formula & symmetry & method & result & experiment \\
\hline
LiGaSiO4 & Pna21 & r²SCAN shifted to the HSE06 gap & long-wavelength index of refraction 1.60; ε∞ 2.56; real part of the complex refractive index at 589 nm 1.61; Δn (long-wavelength limit) 0.002; birefringence at a wavelength of 589 nm 0.002; Abbe's number 67 & - \\
Ba₂HgSn intermetallic & Fm3̄m & HSE06 & calculated electronic band gap 0.26 eV & - \\
scandium selenide ScSe₂ & P1̄ & r²SCAN+rVV10 & electron effective mass 0.51 m0 & - \\
chromium iron antimonide CrFeSb₄ & P2/m & r2SCAN & bulk resistivity times mean free path along the axis where the product is largest 70.5 ×10⁻¹⁶ Ω m² & - \\
Cs2CrVS4 & Fddd & r²SCAN+rVV10 & Cr atomic magnetic moment μ(Cr) 3.14 Bohr magnetons; V atomic magnetic moment μ(V) 1.00 Bohr magnetons; S atomic magnetic moment μ(S) -0.04 Bohr magnetons & - \\
potassium lithium tungsten fluoride KLiWF₆ & C2/c & r²SCAN+U & Li quadrupolar coupling magnitude 0.067 MHz; position of the highest-frequency peak in the lithium NQR spectrum 0.035 MHz; zz component of the W electric-field-gradient tensor in its principal axis system -27.0 ×10²¹ V/m²; ηQ(W) 0.43 & - \\
Sr2ZnAs & Amm2 & r²SCAN+rVV10 & mean ε2 over 800–2500 nm (interband only, no Drude term) 4.4 & - \\
thallium lead gallium fluoride TlPbGaF₆ & P312 & r²SCAN shifted to the HSE06 gap & long-wavelength index of refraction 1.62; ε∞ 2.63; real part of the complex refractive index at 589 nm 1.65; Δn (long-wavelength limit) 0.030; birefringence at a wavelength of 589 nm 0.030; Abbe's number 36 & - \\
Au₂GeTe & R3̄m & HSE06 & calculated band gap including spin-orbit coupling 0.00 eV & - \\
LiBaIn & I4/mmm & r2SCAN & energy width ΔE of the hyperbolic window 0.00 eV; mean ε2 over 800–2500 nm (interband only, no Drude term) 19 & - \\
CuHgSeCl & Pbam & r2SCAN & E_above_hull 2 meV atom⁻¹; cohesive energy 2.52 eV per atom; ρ 6.54 g cm⁻³; formation energy per atom including spin-orbit coupling -0.472 eV per atom & CuHgSeCl (orthorhombic): density 6.67 g/cm³ (X-ray density from lattice parameters, X-ray diffraction) \\
C₁₂H₉AgN₄O₃ & P1̄ & r²SCAN+rVV10 & E_f -0.07 eV per atom & - \\